| Formula | Space group | Case | Functional | Remark | Result |
|---|---|---|---|---|---|
| homogeneous gas reaction in which SnH2Cl2 and BH3 swap ligands to yield SnH3Cl and BH2Cl | - | - | r2SCAN-D4//ωB97X-D3(BJ) | not checked against measurements | Δ_rH(298 K) -17.4 kJ mol⁻¹ |
| cubic zinc telluride | - | P_{Te}-Al_{Zn}, charge 0, C3v symmetry, local vibrational mode: the 4th highest of 6 found about its light atoms, shared by the defect's Al and P | r2SCAN | the defect has a further local mode, which wasn't calculated; further local modes may be missing | harmonic wavenumber 242 cm⁻¹ |
| adsorbate-free 4H-SiC(11-20) surface | - | Hf atom (bonded to 4 Cl, and to C of the surface) of intact adsorbed HfCl4, at a coverage of 0.93/nm² | r2SCAN on r2SCAN+rVV10 geometries | - | Bader charge on Hf in the ground state 2.30 e |
| MgZnO2(Pmc21):W_Zn 6.25%, 1.3×10²¹ cm⁻³ | - | ordered alloy, periodic array of neutral dopants, at the undoped r2SCAN lattice, site symmetry 1, no spin-orbit coupling | HSE06 on r2SCAN geometries | not checked against measurements; another form is close in energy, and other methods may prefer it | lowest min.-spin W d-level centroid in the CB, E − E_VBM 5.52 eV; E_min(W d, minority spin, CB) − E_VBM 5.21 eV; upper band edge of the lowest minority-channel W d state in the conduction band relative to the VBM 5.75 eV; lowest minority-spin CB W d level occupation 0.0 %; localisation on the W atom of the lowest minority-spin W d band in the conduction band 69 % |
| reaction Ti(CH3)Cl3(g) + 2/3 Si3H8(g) → TiSi2(s) + 2/3 H2(g) + CH4(g) + 3 HCl(g) | - | - | CCSD(T) with measured sublimation enthalpies and rev-vdW-DF2's formation energy of the solid | - | enthalpy change of the reaction at 298 K 0.15 eV |
| hydroxylated monoclinic HfO2(-111), with 2.3 terminal OH and 2.3 bridging OH per nm² | - | C atom (bonded to 3 H and C; 1.9 Å above the adsorbate-free surface's top heavy atom; one of 7 alike) of intact adsorbed Hf(NEt2)4, coverage 0.57 per nm² | r2SCAN+rVV10 | at best metastable, as a reacted form is lower | C–H bond length 1.09 Å; C–C bond length 1.53 Å |
| CO_ads → C_ads + O_ads on Mo(110) (I precoverage = 6.2 nm⁻²) | - | slab cell with a surface area of 1.12 nm² | optB88-vdW//rev-vdW-DF2 | the same calculation in rev-vdW-DF2 missed its lab check on clean surfaces' barriers; the barrier may be too high, as the path starts above the reactants' lowest state; any barrier to entering the layer is left out | TS energy vs. gas-phase reactant -0.40 eV |
| zircon-type hafnium silicate | - | Ge_{Hf}, +1 charge state, S = 1/2, symmetry close to C1 | r2SCAN on HSE06 geometries | - | sum of Ge atomic spin populations 0.00 electrons; sum of Hf atomic spin populations -0.02 electrons; sum of O atomic spin populations 1.03 electrons; sum of Si atomic spin populations -0.02 electrons |
| Ce-substituted Pca2₁ Hf0.5Zr0.5O2, 12.5% of cation sites | - | uniform cation-plane-crossing switching path through Pbcm (oxygen crosses), (001) film, ε_biax = 0%, one quasirandom Hf14Zr14Ce4O64 cell | r2SCAN+rVV10 | - | average displacement of the anions with respect to the cations 0.749 Å; path-averaged dynamical charge of the anion -2.04 e |
| a-In–Ga–Zn–O with cation ratio In:Ga:Zn = 1:1:2 | - | In atom (with a share of the trapped electrons; neighbours O at 2.14, 2.20, 2.31 and 2.34 Å; nearest metal Zn at 2.75 Å; 1.69 Å from the defect) at an O vacancy with one H 4.3 Å away (charge -1; as H on metal; the missing O was bonded to 2 In and 2 Zn; the metals nearest to the vacant site are In at 1.7 Å, Zn at 1.9 Å, Zn at 2.0 Å, Zn at 2.6 Å and Zn at 3.3 Å) | r2SCAN | a learned potential made the glass; it may ionize in a larger cell; metals trap two of the electrons, and in HSE06 such forms are almost never as stable as charge +1; includes a lasting rearrangement of the glass | defect-induced increase in the s-electron population of the atom's sphere 0.14 |
| bare (1-102)-oriented α-Al2O3 substrate | - | ordered monolayer of the amine C12H27N (R-NH2 → RNH2*, R = dodecyl), areal density 4.11 nm⁻², 1-molecule supercell | optB88-vdW on rev-vdW-DF2 geometries | not checked against measurements | ΔE_rxn per molecule (vs uncoated surface + gas, negative if favourable) -3.17 eV |
| wurtzite AlN with Ca on 8.33% of the cation sites and Zr on 8.33% of the cation sites | - | (0001) film at +3% biaxial strain, one quasi-random Al40Ca4Zr4N48 cell, uniform polarization reversal through the layered hexagonal structure | r2SCAN | not checked against measurements | activation barrier for ferroelectric switching 190.0 meV per formula unit; ΔE between final and initial polarization states, E_final − E_initial, with dopants kept on their original sites 9.1 meV per formula unit; ½ΔP on switching, c-axis component 106.0 μC/cm² |
| amorphous Ga2O3 | - | O atom (bonded to 3 Ga; 3.64 Å from the defect) at an O vacancy holding one H (charge +1; as H on metal; the missing O was bonded to 3 Ga; nearest metals Ga at 1.9 Å, Ga at 2.2 Å, Ga at 2.6 Å, Ga at 2.7 Å and Ga at 2.9 Å) | r2SCAN | such values missed their lab check; a learned potential made the glass | ¹⁷O quadrupole coupling constant (C_Q) 4.81 MHz; asymmetry parameter η of the electric field gradient tensor 0.53 |
| short-circuited TaC(111)/Ga0.67Sc0.33N(0001)/TaC(111) capacitor with a wurtzite film and Ta-terminated electrodes | - | ferroelectric: 8 cation layers, single domain, ordering: zigzag minority-cation chains, electrodes: rock-salt TaC strained to the ferroelectric, interfaces: abrupt | r2SCAN+rVV10 | not checked against measurements | mid-film out-of-plane polarization as a fraction of the bulk value 98 % |
| amorphous ternary oxide containing indium and zinc in a mole ratio of 2 to 1 | - | O atom (neighbours In at 2.12 Å (which has 5 O), In at 2.13 Å (5 O), In at 2.42 Å (5 O), In at 2.49 Å (6 O); 2.44 Å from the defect) at an O vacancy (charge +2; the missing O was bonded to 4 In; nearest metals In at 2.4 Å, In at 2.4 Å, In at 2.7 Å, In at 2.9 Å and Zn at 3.6 Å) | HSE06 ΔSCF on r2SCAN geometries | not checked against measurements; a learned potential made the glass; without the cell's charged background, about 0.2 eV higher per unit of positive charge | ΔBE(O 1s) relative to the O mean in the defect-free film 0.06 eV |
| Fe/Re(0001) (single adatom) | - | - | transition-state theory on PBEsol with r2SCAN+rVV10's prefactor | the same calculation in r2SCAN+rVV10 missed its lab check on barriers | single-path hopping rate in the most favorable direction at 25 °C 1.1e+08 s⁻¹; single-path hopping rate in the most favorable direction at 100 °C 8.4e+08 s⁻¹; single-path hopping rate in the most favorable direction at 250 °C 8.4e+09 s⁻¹; single-path hopping rate in the most favorable direction at 400 °C 3e+10 s⁻¹ |
| gas-phase protonolysis Rh(hfac)(CO)2 + HCl → RhCl(CO)2 + Hhfac | - | Hhfac: hexafluoroacetylacetone (enol), hfac: hexafluoroacetylacetonate | transition-state theory with Eckart tunneling on PBE0-D3(BJ)//ωB97X-D3(BJ) | the same calculation in ωB97M-V missed its lab check on rates | log10 k_HPL at 100 °C (k in cm³/molecule/s) -20.6; log10 k_HPL at 200 °C (k in cm³/molecule/s) -18.9; log10 k_HPL at 300 °C (k in cm³/molecule/s) -17.8; log10 k_HPL at 400 °C (k in cm³/molecule/s) -17.0 |
| bare (111)-oriented Ir | - | band of the antisymmetric N-C stretch of CH3 bonded to N (mixed with the rock of CH3 bonded to N; the higher in wavenumber of 2 such; one mode per cell) at the reacting site after the step SiMe3* → SiMe2* + Me* (earlier: SiMe3(NMe2) dissociates at its bond to NMe2), 1.0 nm² per periodic cell | PBEsol | not checked against measurements; the product may have lower forms | integrated IR absorption intensity per cell, polarised along the surface normal 0.0 km/mol |
| CH3(ads) on Ru(10-15) at a preadsorbed DMBD coverage of 1.2 nm⁻² | - | 1.69 nm² cell, dmbd: 2,3-dimethylbutadiene | optB88-vdW//rev-vdW-DF2 | the same calculation in rev-vdW-DF2 missed its lab check on clean surfaces; the clean surface's cell may differ in width | weakening of adsorption relative to the clean surface (positive if weaker) -0.02 eV |
| Au dopant at the fcc-Cu Σ17[001](410) STGB | - | area per solute atom of 0.79 nm² | r2SCAN | only its sign was checked against measurements | Rice-Wang ΔW_sep per solute, no solute migration to a better surface site after cleavage (< 0 embrittling) 0.16 eV; areal change in separation energy caused by the solute, with no solute rearrangement to other sites on the fracture surface 0.03 J m-2 |
| gas-phase conversion of BBr2I to BBrI2 via protonolysis by HI with release of HBr | - | - | transition-state theory with Eckart tunneling on ωB97M-V//ωB97X-D3(BJ) | this method missed its lab check on rates | log10 k_HPL at 100 °C (k in cm³/molecule/s) -26.8; log10 k_HPL at 200 °C (k in cm³/molecule/s) -24.0; log10 k_HPL at 300 °C (k in cm³/molecule/s) -22.0; log10 k_HPL at 400 °C (k in cm³/molecule/s) -20.7 |
| RuSi (ruthenium monosilicide) | Pm-3m | migration of the tantalum interstitial | r2SCAN | not checked against measurements | true interstitial energy above the ground-state configuration on a host lattice site 2.07 eV |
| bare CoSi2(111), ending in a Si-Co-Si trilayer | - | ordered monolayer of the amine C6H7N (R-NH2 → RNH2*, R = phenyl), areal density 4.1 nm⁻², 2-molecule supercell | BEEF-vdW on rev-vdW-DF2 geometries | this kind of calculation missed its lab check; such changes were mostly too negative; not every molecule is bonded to the surface | work function shift relative to the uncoated surface -1.95 eV |
| amorphous In-Zn oxide (In:Zn = 1:3) | - | O atom (bonded to 3 In and 1 Zn; to 2 In and 2 Zn without the defect; 3.13 Å from the defect) at an O vacancy holding one H (charge +1; as H on metal; the missing O was bonded to 3 In and 1 Zn; nearest metals In at 2.0 Å, In at 2.3 Å, Zn at 2.6 Å, In at 2.7 Å and In at 3.6 Å) | LAK on r2SCAN geometries | such values missed their lab check; a learned potential made the glass; the sign means little, as η is near 1 | ¹⁷O quadrupole coupling constant (C_Q) -2.74 MHz |